r2SCAN with HSE06 band edges run on film of crystalline Cd on amorphous ZrO2 (remark: a learned potential made the glass; doubtful) finished: φBp = 4.006 eV
r2SCAN with HSE06 band edges run on RuSc on amorphous Al2O3 (remark: a learned potential made the glass; doubtful) finished: φBp = 4.761 eV
r2SCAN with HSE06 band edges run on film of Zr3Sr on amorphous HfO2 (remark: a learned potential made the glass; doubtful) finished: φBp = 4.651 eV
r2SCAN with HSE06 band edges run on film of crystalline TaZrN2 on amorphous HfSiO4, with 7 interfacial O atoms per nm² (remark: a learned potential made the glass; doubtful) finished: φBp = 4.113 eV
r2SCAN with hybrid band edges run on amorphous Zr0.7Nb0.3O2.15 on 4H-SiC (remark: a learned potential made the glass) finished: valence-band offset ΔEv (barrier for holes from 4H-SiC into Zr0.7Nb0.3O2.15) = 1.996 eV
r2SCAN with dielectric-dependent hybrid r2SCAN band edges run on epitaxial HfO2 on Si(001), with 6 added O atoms (remark: this method failed its lab check) finished: valence-band offset ΔEv (barrier for holes from Si into HfO2) = 5.09 eV, IPE barrier Φe = 1.27 eV
r2SCAN with HSE06 band edges run on crystalline Ru3Al on amorphous HfO2 with 4.5 O/nm² between them (remark: a learned potential made the glass; doubtful) finished: φBp = 3.209 eV
r2SCAN with HSE06 band edges run on Ni3Si on amorphous ZrO2 (remark: a learned potential made the glass; doubtful) finished: φBp = 3.491 eV
r2SCAN with HSE06 band edges run on film of largely disordered AuLa on amorphous HfSiO4 (remark: a learned potential made the glass; doubtful) finished: φBp = 5.012 eV
r2SCAN with hybrid band edges run on amorphous Ti0.8Ga0.2O1.9 on GaN (remark: a learned potential made the glass) finished: valence-band offset ΔEv (barrier for holes from GaN into Ti0.8Ga0.2O1.9) = 1.031 eV
r2SCAN with HSE06 band edges run on film of Ta3Ir on amorphous ZrO2 (remark: a learned potential made the glass; doubtful) finished: φBp = 3.933 eV
r2SCAN with hybrid band edges run on amorphous Nb0.8B0.2O2.3 on GaN (remark: a learned potential made the glass) finished: valence-band offset ΔEv (barrier for holes from GaN into Nb0.8B0.2O2.3) = 1.439 eV
r2SCAN with hybrid band edges run on amorphous La0.9Y0.1O1.09N0.27 on 4H-SiC (remark: a learned potential made the glass) finished: valence-band offset ΔEv (barrier for holes from 4H-SiC into La0.9Y0.1O1.09N0.27) = 0.291 eV
r2SCAN with HSE06 band edges run on largely disordered RuTl on amorphous Al2O3 with 4.5 O/nm² between them (remark: a learned potential made the glass; doubtful) finished: φBp = 3.675 eV
r2SCAN with HSE06 band edges run on MgNi on amorphous HfO2 (remark: a learned potential made the glass; doubtful) finished: φBp = 4.453 eV
r2SCAN with HSE06 band edges run on film of crystalline Hf3Ta on amorphous Al2O3, with 7 interfacial O atoms per nm² (remark: a learned potential made the glass; doubtful) finished: φBp = 4.824 eV
r2SCAN with hybrid band edges run on amorphous In0.8Si0.2O1.6 on GaN (remark: a learned potential made the glass) finished: valence-band offset ΔEv (barrier for holes from GaN into In0.8Si0.2O1.6) = 1.30 eV
r2SCAN with hybrid band edges run on amorphous Zr0.8Hf0.2O2 on GaN (remark: a learned potential made the glass) finished: valence-band offset ΔEv (barrier for holes from GaN into Zr0.8Hf0.2O2) = 1.147 eV
r2SCAN with hybrid band edges run on amorphous Sn0.8Zr0.2O2 on 4H-SiC (remark: a learned potential made the glass) finished: valence-band offset ΔEv (barrier for holes from 4H-SiC into Sn0.8Zr0.2O2) = 2.026 eV
r2SCAN with HSE06 band edges run on film of largely disordered RuZr on amorphous HfO2, with 2 interfacial O atoms per nm² (remark: a learned potential made the glass; doubtful) finished: φBp = 4.22 eV
r2SCAN with HSE06 band edges run on crystalline TiV on amorphous Al2O3 (remark: a learned potential made the glass; doubtful) finished: φBp = 4.744 eV
r2SCAN+rVV10 with HSE06 band edges run on orthorhombic YSi(010)/monoclinic Bi2Se3O10(110) contact (remark: this method failed a lab check: a barrier's change between two metals on one substrate) finished: φBp = 3.74 eV
r2SCAN with hybrid band edges run on amorphous Zr0.7Tm0.3O1.85 on 4H-SiC (remark: a learned potential made the glass; 4f levels left out) finished: valence-band offset ΔEv (barrier for holes from 4H-SiC into Zr0.7Tm0.3O1.85) = 2.209 eV
r2SCAN with HSE06 band edges run on film of Bi3Ni on amorphous SiO2 (remark: a learned potential made the glass; doubtful) finished: φBp = 5.118 eV
r2SCAN with HSE06 band edges run on crystalline Re3Zr on amorphous ZrO2 with 4.5 O/nm² between them (remark: a learned potential made the glass; doubtful) finished: φBp = 3.902 eV
r2SCAN with HSE06 band edges run on film of largely disordered CaPt on amorphous Al2O3 (remark: a learned potential made the glass; doubtful) finished: φBp = 4.973 eV
r2SCAN with HSE06 band edges run on film of crystalline Ta3Rh on amorphous ZrO2, with 2 interfacial O atoms per nm² (remark: a learned potential made the glass; doubtful) finished: φBp = 3.958 eV
r2SCAN with HSE06 band edges run on film of crystalline Mo3Au on amorphous ZrO2, with 4.5 interfacial O atoms per nm² (remark: a learned potential made the glass; doubtful) finished: φBp = 3.221 eV
r2SCAN with hybrid band edges run on amorphous Be0.8Al0.2O1.1 on 4H-SiC (remark: a learned potential made the glass) finished: valence-band offset ΔEv (barrier for holes from 4H-SiC into Be0.8Al0.2O1.1) = 3.061 eV
r2SCAN with HSE06 band edges run on film of largely disordered AlHf on amorphous Al2O3, with 2 interfacial O atoms per nm² (remark: a learned potential made the glass; doubtful) finished: φBp = 4.935 eV
r2SCAN with HSE06 band edges run on film of Cr3Hf on amorphous HfO2 (remark: a learned potential made the glass; doubtful) finished: φBp = 4.152 eV
r2SCAN with HSE06 band edges run on crystalline IrRu on amorphous HfO2 with 2 O/nm² between them (remark: a learned potential made the glass; doubtful) finished: φBp = 2.931 eV